DFT results

Pb2STe [I-42d] by DD-RSH-CAM -> calculated band gap 1.16 eV
Si2H6Zn [P21/c] by HSE06+D3 -> calculated smallest direct gap 3.794 eV
MnFe4Al3 [P4/mmm], +2% uniaxial strain along [001] by DFT (PBEsol) -> largest spin moment on one atom 1.792 μB, uniaxial stress, positive in tension 4.248 GPa
Cs2KRbSe6 [Cm] by r2SCAN meta-GGA -> formation energy -0.98 eV/atom
Rb4BeAsP [R3m] by DFT (PBEsol) -> calculated band gap 0.83 eV
Hf8Ni4As3P [Cm], -0.75% biaxial strain in the (001) plane by r2SCAN meta-GGA -> density of states within about 0.4 eV of the Fermi level 0.565 states/eV per atom, energy relative to the unstrained cell 1.750 meV/atom, mean in-plane stress, positive in tension -2.354 GPa
MgAg2SnS4 [I-42m] by MS1 -> calculated band gap 0.92 eV
SrB2PtO6 [R-3], -1.2% biaxial strain in the (0001) plane by SevenNet-0 (machine-learned potential) -> energy relative to the unstrained cell 2.164 meV/atom, mean in-plane stress, positive in tension -2.433 GPa
LiHg2TlO4 [I-42m] by DFT (PBEsol) -> lowest optical phonon at the zone centre (negative if imaginary) 20.60 cm⁻¹
C6H4F8N2O6 [P-1], at 2 GPa by HSE06+D3 -> lattice constant a 4.804 Å, lattice constant b 6.147 Å, lattice constant c 8.667 Å, density 2.334 g/cm³, mean distance to the nearest neighbour 1.257 Å, shortest distance from H to its first shell of neighbours 1.086 Å
Zn6SSe2Te3 [Pm], +3% biaxial strain in the (001) plane, other dimensions held by Stillinger-Weber (force field) -> energy relative to the unstrained cell 24.23 meV/atom, mean in-plane stress, positive in tension 4.752 GPa
MgInAsSe [R3m] by TASK -> calculated smallest direct gap 1.675 eV